Crystal  Space group  System  Functional  Remark  Result
hexagonal InN  No. 186  In-site As at an IDB* on the (10$\bar{1}$0) plane, charge 0  PBEsol on r2SCAN geometries  not checked against measurements  segregation energy (on the site nearest the fault plane, negative if bound) 0.020 eV; segregation energy (on the lowest site near the fault, negative if bound) -0.205 eV
gas-phase reaction Ta(OMe)5 + H2 → TaH(OMe)4 + MeOH  -  -  transition-state theory on PBE0-D3(BJ)  not checked against measurements; the saddle lies below the separated products  log10 of the rate per molecule in s⁻¹ under 100 Pa of the co-reactant (200 °C) -7.6; log10 of the rate per molecule in s⁻¹ under 100 Pa of the co-reactant (300 °C) -5.7; log10 of the rate per molecule in s⁻¹ under 100 Pa of the co-reactant (400 °C) -4.4
H interstitial at Si$_3$N$_4$/polar Al$_{0.25}$Ga$_{0.75}$N interfaces  -  1.7 Å into the amorphous Si3N4 from interface 1, the metal face, (0001), of Al0.25Ga0.75N against Si3N4, bonded to 1 N at charge +1, bonded to 1 Ga at charge -1  DFT-HSE06  one site in one model; a metastable level; the defect moves or rebonds away from this site; the H stays a proton, with its electrons on the stack's own atoms; this method missed its lab check  transition level above valence band of Al0.25Ga0.75N (+1/0) 3.54 eV; transition level below conduction band of Al0.25Ga0.75N (+1/0) 0.18 eV; transition level above valence band of amorphous Si3N4 (+1/0) 2.88 eV; transition level below conduction band of amorphous Si3N4 (+1/0) 1.57 eV
bare MgO(100)  -  surface Mg atom (bonded to 5 O, and to O of the adsorbate; 0.1 Å above the adsorbate-free surface's top heavy atom) beside intact adsorbed EtOH, coverage 0.71 per nm²  HSE06 ΔSCF on r2SCAN+rVV10 geometries  -  core-level Mg 2p3/2 binding-energy shift (relative to the substrate's own line) 0.60 eV
NiSi(010) slab with one Ge atom substituted at the Si site 1.6 Å below its Ni/Si-terminated surface  -  axes b < a < c  RPBE on rescaled rev-vdW-DF2 geometries  the same calculation in rev-vdW-DF2 missed its lab check on pure metals  substitution energy (Ge taken from solid Ge, Si returned to solid Si) 0.60 eV; segregation energy (from the like site 5.0 Å deep, negative if this site is favored) 0.07 eV
Al(OH) + O channel of gas-phase AlO(OH) dissociation  -  -  PBE0-D3(BJ)//ωB97X-D3(BJ)  not checked against measurements  bond dissociation energy at 0 K 4.16 eV
thermal (plasma-free) ALD of Ru on Ru(0001), RuH$_2$(PF$_3$)$_4$ + O$_2$ chemistry  -  doses: 10 Pa for 2 s then 100 Pa for 10 s, with 5 s purges  a mean-field microkinetic model on optB88-vdW//rev-vdW-DF2 (worse than guessing on published processes)  this model missed its lab check; self-limited growth; growth that counts as self-limited may still rise with the dose  net Ru growth per cycle (200 °C) 2.6 atoms/nm²
bare (001) surface of C54-TiSi$_2$  -  N atom (bonded to 2 H and N) of intact adsorbed N2H4, coverage 0.64 per nm²  r2SCAN ΔSCF on r2SCAN+rVV10 geometries  its lab check passed, but had no case like this; the thin slab distorts; the surface is metastable, as it has a lower form  core-level N 1s binding energy (from the Fermi level, calibrated to one measured line) 400.19 eV
borophosphosilicate glass with three B and two P to 14 Si (modelled as Si28B6P4O75)  -  reaction B-O + H2 → B-H + H-O of one molecule with one B-O bond, at one 1.37 Å bond picked as typical, with the attacked B bonded to 3 O, and the leaving O to 1 B and 1 Si at an angle of 138° to the bond  r2SCAN+rVV10  this method missed its lab check on reaction energies; the glass is a bond-switching model  reaction energy (from the free gas and the empty glass, negative if favourable) 0.92 eV
low-density amorphous structure of InGaZnO$_4$ at 5.24 grams per cubic centimetre  -  In atom (neighbours O at 2.01, 2.06, 2.06 and 2.15 Å; nearest metal Zn at 3.00 Å; 5.1 Å from the defect) at an O vacancy (charge +1; the missing O was bonded to 2 Ga and 2 Zn; nearest metals Ga at 1.7 Å, Ga at 1.9 Å, Zn at 2.5 Å, Zn at 3.3 Å and Zn at 3.7 Å)  HSE06 on r2SCAN geometries  not checked against measurements; a learned potential made the glass; this method's Ga and In couplings were 30 to 70% too small in two measured radicals; the isotropic part lacks core polarization; this form is never the stable one in HSE06  isotropic ¹¹⁵In hyperfine coupling 148 MHz; principal ¹¹⁵In hyperfine value (smallest in size) 142 MHz; principal ¹¹⁵In hyperfine value (middle in size) 142 MHz; principal ¹¹⁵In hyperfine value (largest in size) 160 MHz
amorphous GeSe$_2$ with one added Mo atom  -  charge +2, Fermi level at mid-gap, mean over cells' lowest sites  PBEsol on r2SCAN geometries  not checked against measurements; a learned potential made the glass; the guest binds to a flaw of the glass in some cells; the glass settled further in some cells  solution energy (against bulk Mo) 0.84 eV; solution energy (against a free Mo atom) -6.27 eV
AlCp adsorbed on Al/Co-terminated CoAl(110)  -  -  RPBE//rev-vdW-DF2  the same calculation in rev-vdW-DF2 missed its lab check  formation energy (against AlCp(g)) -2.31 eV; formation energy (against Al(s), CH4(g) and H2(g)) 4.91 eV
gaseous NiF2  -  10 Pa in 100 Pa of N2  unimolecular rate theory on r2SCAN-D4//PBE0-D3(BJ)  the same calculation in ωB97M-V missed its lab check on main-group rates; the program warned about an electronic state  log10 of an upper bound on the total one-step unimolecular decomposition rate in s⁻¹ (100 °C) -60.0; log10 of an upper bound on the total one-step unimolecular decomposition rate in s⁻¹ (200 °C) -45.0; log10 of an upper bound on the total one-step unimolecular decomposition rate in s⁻¹ (300 °C) -35.3; log10 of an upper bound on the total one-step unimolecular decomposition rate in s⁻¹ (400 °C) -28.5
AlOF in amorphous form  -  reaction Al* + 3 F* + Si(CH3)3(OCH3)(g) → Al vacancy + AlF2(OCH3)(g) + SiF(CH3)3(g) at a top Al atom (originally bonded to 4 F and 2 O), in a rebuilt form of the surface, 1.39 nm² cell  RPBE//r2SCAN+rVV10  r2SCAN+rVV10 missed its lab check on which materials etch; one site of one small amorphous model  overall reaction energy per atom removed 2.94 eV
dissociation of adsorbed CHC into C2* and H* on Al-terminated Al$_3$Ti(110)  -  -  optB88-vdW//rev-vdW-DF2  the same calculation in rev-vdW-DF2 missed its lab check  activation barrier from the adsorbed reactant 1.10 eV
an isolated pair of neutral Kr and Xe atoms  -  lowest electronic state found, relative to the separate atoms  scalar-relativistic r2SCAN  this method missed its lab check on noble gases' repulsion below 80 eV  interaction energy (0.3 Å apart) 11288.3 eV; interaction energy (0.35 Å apart) 7719.2 eV; interaction energy (0.4 Å apart) 5327.3 eV; interaction energy (0.45 Å apart) 3784.1 eV; interaction energy (0.5 Å apart) 2788.1 eV; interaction energy (0.6 Å apart) 1625.6 eV
amorphous 5:1:6 indium-gallium-zinc oxide  -  Zn atom (bonded to 4 O at 1.91 to 1.99 Å) (the lower in coupling of 2 such), defect-free, quenched sample 2  LAK on r2SCAN geometries  such values missed their lab check; a learned potential made the glass  quadrupole coupling C_Q of ⁶⁷Zn -14.8 MHz
4H-SiC  No. 186  interstitial Fe (Fe$_{i}$), 4H polytype, charge 0, spin 1, about C3v symmetry, nucleus: Si with 4 C at 1.87 to 1.94 Å and 1 Fe at 2.33 Å, 2.33 Å from the atom with the most spin, mean of 3 alike  r2SCAN on HSE06 geometries  the isotropic part lacks core polarization  isotropic ²⁹Si hyperfine coupling a -1.58 MHz; axial ²⁹Si hyperfine coupling b (A∥ = a + 2b) -1.66 MHz
gas-phase abstraction from SiH$_2$(CH$_3$)$_2$ by OH to form SiH(CH$_3$)$_2$ and H$_2$O  -  -  ωB97X-D3(BJ)  -  Si-H distance (reacting bond in the first reactant) 1.49 Å; Si-H Mayer bond order (reacting bond in the first reactant) 0.95; Hirshfeld charge on the Si in the first reactant 0.34 e
rock salt ZnO with Mg on 41.7% of the cation sites  -  stress-free, one quasi-random Zn28Mg20O48 cell  DFT (LDA)  not checked against measurements  lattice constant a 4.192 Å
Co at the Rh Σ11 (113) symmetric tilt GB with [1$\bar{1}$0] tilt axis (fcc)  -  one solute atom per 0.84 nm²  DFT-PBEsol  the same calculation in r2SCAN missed its lab check  segregation energy from a substitutional site in bulk Rh (negative if bound) (most stable site) -0.09 eV
a shorted capacitor of wurtzite Al0.67Sc0.33N (0001) between Pt(111) electrodes  -  6 cation planes thick, ordered alloy with zigzag chains of the rarer cation, fcc Pt strained to fit the film, abrupt single-domain model  r2SCAN+rVV10  not checked against measurements  mean out-of-plane polar cation-anion offset in the bulk 0.50 Å
pristine aluminum (111) substrate  -  C atom (bonded to 3 H and C) of intact adsorbed EtOH, coverage 0.91 per nm²  r2SCAN on r2SCAN+rVV10 geometries  the hole is probably overscreened in this small cell  Bader charge of C (with the core hole, counting its charge) -1.14 e; adsorbate's gain of Bader electrons with the core hole (which overstates the charge transfer) 0.44
gas-phase dissociation PhCOOH⁻ → C7H5O (SMILES O=[C]c1ccccc1) + OH⁻  -  parent molecule: benzoic acid  ωB97M-V//ωB97X-D3(BJ)  not checked against measurements  dissociation energy at 0 K 3.12 eV
NH$_2$/H-terminated AlN(10$\bar{1}$0) (one NH$_2$ on each surface Al, one H on each surface N)  -  band of the N-C stretch of CH3 bonded to N (the 3rd highest in wavenumber of 3 such; 2 modes per cell) at the reacting site after the step N-H* + Hf(NEtMe)4 → N-Hf(NEtMe)3* + HNEtMe, 0.9 nm² cell  r2SCAN+rVV10  not checked against measurements; noisy force constants; the product may have lower forms  infrared intensity (per cell, field normal to the surface) 4.1 km/mol
substitutional W atom in the top layer of Ti(0001)  -  -  r2SCAN+rVV10 on rescaled rev-vdW-DF2 geometries  the same calculation in rev-vdW-DF2 missed its lab check on pure metals; magnetic, but relaxed without spin  substitution energy (W taken from solid W, Ti returned to solid Ti) 0.60 eV
loss of one H atom from adsorbed SiH$_3$Br to the surface, forming SiH$_2$Br* and H*, on Si-terminated MoSi$_2$(112) in the tetragonal phase  -  -  RPBE//rev-vdW-DF2  -  energy of the transition state relative to the gas-phase reactant 0.64 eV
hydroxylated (0001) surface of α-Al$_2$O$_3$ with a bridging OH density of 15.3 nm⁻²  -  reaction O-H* + TiCl4 → O-TiCl3* + HCl (first ligand exchange), 1.37 nm² cell  rev-vdW-DF2//r2SCAN+rVV10  r2SCAN+rVV10 missed its lab check on barriers  activation barrier (from an intermediate) 0.60 eV; transition-state energy (relative to the separated reactants) -0.71 eV; reverse barrier (from an intermediate) 0.63 eV; overall barrier (largest rise from any state to a later one, desorption included) 1.11 eV
interstitial O$_2$ in a-InGaZnO with In:Ga:Zn = 1:3:6  -  at a site beside a void where it rests at charge 0 as a triplet O2 molecule, with O bonded to Zn at 2.43 Å, and O bonded to no metal  HISS  a learned potential made the glass; not checked against measurements, and a related check on crystals missed; one site in one model  effective correlation energy U 0.48 eV
homogeneous gas-phase silylation step Zn(C$_2$H$_5$)$_2$ + SiH$_4$ → Zn(C$_2$H$_5$)(SiH$_3$) + C$_2$H$_6$  -  -  CCSD(T)//ωB97X-D3(BJ)  not checked against measurements; its basis overbinds saddles with such heavy atoms, so the barrier is probably too low  activation enthalpy at 298 K (from separated reactants, singlet path) 167.9 kJ/mol
wurtzite Ga$_{0.75}$Sc$_{0.25}$N doped with 12.5% Gd on the cation sites  -  stress-free, one quasi-random Ga30Sc12Gd6N48 cell  DFT-PBEsol  not checked against measurements  electromechanical coupling kt² 14.4 %
homonuclear pair of neutral thallium atoms in isolation  -  lowest electronic state found, relative to the separate atoms  scalar-relativistic LDA  not checked against measurements; lacks spin-orbit coupling, which matters here  interaction energy (2 Å apart) 3.943 eV; interaction energy (2.2 Å apart) 0.494 eV; interaction energy (2.4 Å apart) -0.925 eV; interaction energy (2.6 Å apart) -1.431 eV